We ran HSE06 on r2SCAN+rVV10 geometries on a 3-layer stack of H-MoTe2 in AbA BcB AbA stacking (sites lettered from the bottom, anions in capitals, in an applied vertical field D/ε0, positive upward, atoms held fixed) (remark: not checked against measurements) and found that its calculated band gap under an applied electric field of -2 V/nm is 1.162 eV, its calculated band gap under an applied electric field of 0 V/nm is 1.427 eV and its calculated band gap under an applied electric field of 2 V/nm is 1.162 eV.

When a bilayer of WSSe (S-W-Se from the bottom) on WSSe (Se-W-S from the bottom) in AbA BcB stacking (sites lettered from the bottom, anions in capitals, in an applied vertical field D/ε0, positive upward, atoms held fixed) is calculated with HSE06 on r2SCAN+rVV10 geometries (remark: not checked against measurements), the calculated band gap under an applied electric field of -2 V/nm is 1.581 eV, the calculated band gap under an applied electric field of 0 V/nm is 1.651 eV and the calculated band gap under an applied electric field of 2 V/nm is 1.515 eV.

When a 3-monolayer MoSe₂ film with AbA–BcB–CaC stacking order (stacking listed bottom to top, anions in uppercase, under an out-of-plane electric field D/ε0, positive pointing up, fixed atomic positions) is calculated with HSE06 on r2SCAN+rVV10 geometries (remark: not checked against measurements), the calculated band gap under an applied electric field of -2 V/nm is 1.476 eV, the calculated band gap under an applied electric field of 0 V/nm is 1.622 eV and the calculated band gap under an applied electric field of 2 V/nm is 1.350 eV.

When 4L-WS₂ in the AbA-BcB-AbA-BcB configuration (stacking listed bottom to top, anions in uppercase, under an out-of-plane electric field D/ε0, positive pointing up, fixed atomic positions) is calculated with DFT (LDA) (remark: not checked against measurements), the calculated band gap under an applied electric field of -2 V/nm is 0.854 eV, the calculated band gap under an applied electric field of -1 V/nm is 0.963 eV, the calculated band gap under an applied electric field of -0.4 V/nm is 1.002 eV, the calculated band gap under an applied electric field of 0 V/nm is 1.012 eV, the calculated band gap under an applied electric field of 0.4 V/nm is 1.008 eV and the calculated band gap under an applied electric field of 1 V/nm is 0.970 eV.